First-principles data

According to PET-OMAD-S (machine-learned potential), orthorhombic Cd4SSe2Te (Pmm2) (uniaxial strain ∥ [010]: -1%) has an atomic volume of 28.6 Å3/atom.

At the PBE level, monoclinic Sn3Sb2Te6 (C2/m) (+1% biaxial strain parallel to (010)) shows a DOS near E_F (about ±0.4 eV) of 0.347 states/eV per atom.

According to HSE06@PBE, monoclinic ZrSi2O6 (C2) has a theoretical VBM–CBM gap of 6.87 eV.

At the MS2 level, monoclinic SnSiO4 (C2) (remark: doubtful) shows a harmonic mean of the directional hole effective masses of 7.247 m_0.